Computed values

Task: estimate the r2SCAN meta-GGA result for Ga₃Mg₂Pd₂ [C2/m, monoclinic].
Answer: mean atomic volume 17.0 Å^3/atom

Q: What does vdW-DF3-opt1 give for the (010) face of F₈MgSrZn₂ [Cmmm, orthorhombic] (3.5-Å-thick slab) (remark: doubtful: it includes the strain energy of another functional's geometry)?
A: The surface energy γ is 0.74 J m-2.

Q: What does HSE06 hybrid DFT give for As₄Fe₄PSb₃ [Cm, monoclinic] (remark: doubtful: it includes the strain energy of another functional's geometry)?
A: The formation enthalpy is 0.14 eV per atom.

Task: estimate the r2SCAN+D3(BJ)-ATM result for Sn substituting for As (site 2 of 2) in In7P3As4 [R3] (1 in 8) (remark: doubtful: it includes the strain energy of another functional's geometry).
Answer: ΔE_sub 1.78 eV

Q: What does HSE06 hybrid DFT give for substitutional Cd on the Zn site in IrO₅SrZn [C2/c, monoclinic] (1/4 substitution)?
A: The ΔE_sub is 1.42 eV.

Q: What does GGA-PBEsol give for Al₅CoY [P4/mmm, tetragonal]?
A: The stiffness matrix element C33 is 214.2 GPa, the stiffness matrix element C44 is 69.79 GPa and the νH is 0.198.

Task: estimate the r2SCAN+D3(BJ)-ATM result for GeBiTe3 [P-31m].
Answer: formation enthalpy -0.19 eV per atom

Task: estimate the GGA-PBEsol result for AuBaMg [P-62m, hexagonal].
Answer: mean atomic volume 28.1 Å^3/atom

Q: What does HSE06 hybrid DFT give for B₂K₄LiNaP₄ [Cm, monoclinic]?
A: The calculated VBM–CBM gap is 2.52 eV.

Q: What does N12 give for substitutional Mo on the Nb site (site 3 of 3) in CHfN₂Nb₃ [C2, monoclinic] (1/15 substitution)?
A: The density of states N(E) averaged over approximately EF ± 0.4 eV is 0.421 states/eV per atom.

Task: estimate the r2SCAN meta-GGA result for the (311) face of α-lithia (5.5-Å-thick slab).
Answer: surface energy γ 1.57 J m-2

Task: estimate the optB88-vdW result for a neutral Pt vacancy in Al₂CuPt [Fm-3m, cubic] (vs. pure elements, 32 atoms/cell).
Answer: formation enthalpy 2.67 eV

Task: estimate the r2SCAN+rVV10 result for Sc25Cd2N27 [R-3m] (far pair).
Answer: density of states N(E) averaged over approximately EF ± 0.4 eV 0.218 states/eV per atom

Task: estimate the HSE06 hybrid DFT result for the (11-20) face of PdRh [P3m1, trigonal] (9.5-Å-thick slab).
Answer: calculated VBM–CBM gap 0.00 eV

Q: What does GGA-PBEsol give for substitutional Cd on the Mg site (next to 1 Mg, 3 Ru and 12 Zn) in Mg₃RuZn₈ [P3m1, trigonal] (1/9 substitution)?
A: The ΔE_sub is 0.71 eV.

Q: What does GGA-PBEsol give for Ti2Ru3Ga [P-3m1]?
A: The density of states N(E) averaged over approximately EF ± 0.4 eV is 0.581 states/eV per atom, the Hill shear modulus is 100.8 GPa, the Young's modulus (Voigt–Reuss–Hill average) is 264.4 GPa, the stiffness matrix element C11 is 367.0 GPa, the stiffness matrix element C12 is 170.6 GPa and the stiffness matrix element C13 is 167.0 GPa.

Q: What does GGA-PBEsol give for C₃NP₂RhSr₃ [Pm, monoclinic]?
A: The formation enthalpy is -0.32 eV per atom.

Q: What does HSE03 give for the (10-11) face of AlB2-type hafnium diboride (10.6-Å-thick slab)?
A: The WF is 4.29 eV.
In experiments on HfB2 (P6/mmm), the work function is 3.5 eV (thermionic emission).

Task: estimate the GGA-PBEsol result for Sc substituting for Ti (site 1 of 3) in HfTi3C2As2 [P3m1] (1 in 12).
Answer: ΔE_sub 0.32 eV

Q: What does r2SCAN meta-GGA give for the (110) face of Cu₂InMn [Fm-3m, cubic] (8.6-Å-thick slab)?
A: The WF is 4.40 eV.

Q: What does MACE-MPA-0 (machine-learned potential) give for MoWIr2Rh6Ni6 [I-42m]?
A: The Hill shear modulus is 110.1 GPa, the Young's modulus (Voigt–Reuss–Hill average) is 289.2 GPa, the maximum phonon frequency at Γ (simulation cell) is 222.7 1/cm, the mixing energy relative to MoIrRh₃Ni₃ and WIrRh₃Ni₃ in the P-4m2 structure is 0.342 meV/atom, the νH is 0.313 and the longitudinal acoustic velocity (polycrystalline average) is 5.632 km/s.

Task: estimate the BEEF-vdW result for the (100) face of CuO₆Ru₂ [P4₂/mnm, tetragonal] (6.7-Å-thick slab).
Answer: calculated VBM–CBM gap 0.00 eV

Q: What does LAK give for O₃₂Pb₂Ta₁₅ [R-3, rhombohedral] (remark: doubtful: it includes the strain energy of another functional's geometry)?
A: The formation enthalpy is -2.92 eV per atom.

Task: estimate the HSEsol result for an atomically thin sheet of PbSe₂Sn.
Answer: calculated largest energy gap near the Fermi level 1.248 eV and calculated energy of the lowest unoccupied state relative to the highest occupied state 1.248 eV